Calculated properties

| Crystal | Symmetry | System | Theory | Remark | Result |
|---|---|---|---|---|---|
| surface reaction CH3OH(ads) → CH3(ads) + OH(ads) on CH2CHCH2-covered Rh(111) (3.0 CH2CHCH2 per nm²) | - | slab cell with a surface area of 1.01 nm² | RPBE//rev-vdW-DF2 | a lower path, on which other bonds change too, may exist; it binds differently on the clean surface | change in apparent activation energy relative to the clean surface, both measured from the gas phase 0.62 eV |
| second intermediate in the aqueous cleavage of the B-N bond of B(NH2)(OH)-NHB(NH2)2 (a cluster model of boron nitride) by H3PO4 | - | 3 further explicit waters, etchant at 1 mol/L, associative path; at this point: adduct | ωB97M-V/SMD//B3LYP-D4 | - | B-N Wiberg bond order (bond to the leaving group) 0.64; intrinsic atomic orbital partial charge on the central boron atom 0.83 e; charge of the departing N atom in the intrinsic atomic orbital basis -0.71 e |
| indium gallium oxide (amorphous, 1 In per 2 Ga) | - | O atom (bonded to 1 In and 2 Ga at 1.83 to 2.29 Å), sample 7, generated by quenching, no defect introduced | LAK on r²SCAN geometries | such values missed their lab check; a learned potential made the glass | C_Q (e²qQ/h) of ¹⁷O 5.94 MHz |
| a shorted capacitor of polar (Pca21) ZrO2 (001) between Ti-ended TiN(111) electrodes | - | 8 cation planes thick, rock-salt TiN strained to fit the film, abrupt single-domain model, polarization counted from cubic fluorite, with 1/2 O added and 1/2 H added for each outermost cation at its top interface, polarized away from the top interface, planes counted from the interface that the polarization points away from | r²SCAN+rVV10 | not checked against measurements | DOS at the Fermi level in cation layer 7 0.11 per eV per cation; DOS at the Fermi level in cation layer 8 0.34 per eV per cation |
| amorphous In-Ga oxide (In:Ga = 2:1) | - | In atom (bonded to 5 O; to 6 O without the defect; 2.69 Å from the defect) at interstitial H (charge -1; as H on metal; nearest metals In at 1.7 Å, In at 2.7 Å, In at 2.9 Å, In at 3.3 Å and In at 3.4 Å) | r2SCAN meta-GGA | such values missed their lab check, which had only other elements; a learned potential made the glass; usually not the lowest form at this charge; includes a lasting rearrangement of the glass | C_Q(¹¹⁵In) -195 MHz; asymmetry parameter η of the electric field gradient tensor 0.76 |
| β-Si3N4(0001) with 6.0 NH2 and 6.0 NH per nm² | - | band of the bend of NH bonded to two Si (2 modes per cell) at the reacting site before the step Ru(chd)(CO)3 → Ru(chd)(CO)2* + CO (chd = 1,3-cyclohexadiene), 1.5 nm² cell | GGA-PBEsol | such values missed their lab check in r2SCAN+rVV10 | intensity-weighted ⟨ν̃_harm⟩ 1189 cm-1 |
| bond-breaking step MoOCl4* → MoOCl3* + Cl* on aluminum-precovered molybdenum (321), 5.4 Al nm⁻² | - | slab cell with a surface area of 1.11 nm² | harmonic transition-state theory on r²SCAN+rVV10//rev-vdW-DF2 | the same calculation in rev-vdW-DF2 missed its lab check on clean surfaces' barriers; may be too fast, as any rise to the separated fragments isn't counted | log10 γ at 300 °C, γ = reaction probability per gas-surface collision 0.0 |
| a-SiC:H (42 at.% H, Si40C44H60) | - | reaction Si-C + HCl → Si-Cl + H-C of one molecule with one Si-C bond, attack at Si in 4-fold C coordination, breaking a typical 1.88 Å bond to C, which has 2 H and 2 Si nearest neighbors and bond angles of 107°, 108° and 111° with that bond | PBE0-D3(BJ) on r²SCAN+rVV10 geometries | barely checked against measurements; the glass is a bond-switching model; probably about 0.2 eV too low, to judge by coupled cluster on molecules | transition-state energy relative to the gas-phase molecule and pristine glass 2.08 eV; reaction barrier measured from the molecule's most stable state beside the bond 2.42 eV |
| clean NiAl(110) surface | - | ordered monolayer of the sulfonic acid C4H10O3S (R-SO3H → RSO3* + ½ H2, R = butyl), areal density 4.33 nm⁻², 1-molecule supercell | r²SCAN+rVV10 on rev-vdW-DF2 geometries | this kind of calculation missed its lab check; such changes were mostly too negative | work function change upon coating -1.48 eV |
| c-[C(CH2CH)CHCHCHCH]* + O* → c-[C(CH2C)CHCHCHCH]* + OH* on Ir(100) | - | - | harmonic transition-state theory on r²SCAN+rVV10//rev-vdW-DF2 | the same calculation in rev-vdW-DF2 missed its lab check on barriers | log10 of the site-normalized backward rate constant in s⁻¹ at unit coverages, 300 °C 7.3 |
| gaseous GeMe2(NH2) | - | name: amidodimethylgermanium | binary-encounter-Bethe (BEB) theory on G0W0 levels//ωB97X-D3(BJ) | not checked against measurements | total ionisation cross section σ_ion for 8 eV electrons 0.127 Å²; total ionisation cross section σ_ion for 10 eV electrons 0.475 Å²; total ionisation cross section σ_ion for 12 eV electrons 1.13 Å²; total ionisation cross section σ_ion for 15 eV electrons 2.59 Å²; total ionisation cross section σ_ion for 20 eV electrons 5.70 Å²; total ionisation cross section σ_ion for 30 eV electrons 9.89 Å² |
| amorphous In-Ga-Zn oxide (In:Ga:Zn = 2:3:1) | - | In atom (bonded to 5 O; 2.82 Å from the defect) at interstitial H (charge -1; as a hydroxyl; nearest metals Zn at 2.4 Å, In at 2.5 Å, In at 2.5 Å, Ga at 2.7 Å and Ga at 2.7 Å) | r2SCAN meta-GGA | not checked against measurements; a learned potential made the glass; metals trap two of the electrons, and in HSE06 such forms are almost never as stable as charge +1; without the cell's charged background, about 0.2 eV higher per unit of positive charge; with the core hole its sign may differ | initial-state ΔBE(In 1s) vs. the In mean in the defect-free film 0.18 eV; initial-state In 1s core-level binding energy shift relative to the same atom in the defect-free structure 0.03 eV |
| clean MgO(100) | - | surface Mg atom (bonded to 5 O; 2.2 Å below the adsorbate-free surface's top heavy atom) beside the adsorbed product of the step Si2Cl6 → SiCl3* + SiCl3* (SiCl3 = trichlorosilyl), 0.71 nm⁻² coverage | PBEsol ΔSCF on r²SCAN+rVV10 geometries | its lab check passed, but had no case like this; its calibration, in a metal, may not carry over; the product may have lower forms | BE(Mg 2p3/2) relative to E_vac of the surface prior to adsorption (single-line experimental calibration) 53.48 eV |
| monoclinic hafnium dioxide | #14 | Ti–vacancy defect pair (Ti_Hf–V_O), global-minimum configuration found for each charge state | HSE06 hybrid DFT | not checked against measurements | (+/0) donor level above the valence band 4.17 eV; pressure coefficient of ε(+1/0) − EV -2 meV/GPa; d[EC − ε(+1/0)]/dP 2 meV/GPa |
| isolated slab with 8 metal-atom layers built from bulk ferroelectric Pca21 Hf0.5Zr0.5O2 in the (101) orientation | - | Ps along c, interleaved Hf and Zr atomic layers, double-sided H2O adsorption, 3 per side per 37 Å² cell | r²SCAN+rVV10 | not checked against measurements; the bare film is only metastable; it may have no barrier to the lower form; sensitive to the arrangement of H; only metastable | ionisation energy minus that of the adsorbate-free film (taken from the bulk valence band edge, mean of both sides) -0.40 eV |
| C (carbon) | #194 | graphite-type, shear plane (10-10), shear direction [-12-10], all other σij = 0 | optB88-vdW | past the first instability in r2SCAN+rVV10 | true shear stress τ at γ = 38.5% 102.3 GPa |